DFT results

According to r²SCAN+rVV10, cubic CdF$_{2}$(110) on an orthorhombic Sc$_{2}$Se$_{3}$(001) substrate has a work of separation of 1.25 J/m², a shortest distance across of 2.05 Å and an interface dipole of -1.31 eV.
According to r²SCAN with HSE06 band edges, Os3Ti on amorphous ZrO2 (remark: a learned potential made the glass; doubtful) has a hole barrier of 3.66 eV.
At the r²SCAN+rVV10 level, β′-NbRu(101) on a tetragonal CsN$_{3}$(112) substrate (remark: this method failed a lab check: work of separation) shows a work of separation of 2.02 J/m².
At the r²SCAN+rVV10 level, Pnnm PtGe2(110) on Fm-3m Na2Te(110) shows a shortest distance across of 2.73 Å and an interface dipole of 0.822 eV.
At the r2SCAN level, the (100) surface of HoNi4Al in Cmmm (no spin) shows a surface energy of 2.02 J/m2.
According to r²SCAN+rVV10, bcc Nb(110) on a cubic ZnS(110) substrate (remark: this method failed a lab check: work of separation) has a work of separation of 2.43 J/m².
According to r²SCAN+rVV10 with HSE06 band edges, I4/mcm Pt3Ge(101) on R-3 NaBiO3(0001) (remark: this method failed a lab check: a barrier's change between two metals on one substrate) has an electron barrier of -0.362 eV and a hole barrier of 3.00 eV.
According to r2SCAN, Rh in Cu at 550 K has a free energy of segregation to grain boundaries of -0.129 eV, a segregation energy at the deepest site of -0.247 eV and a volume added per dissolved atom of 2.98 Å³.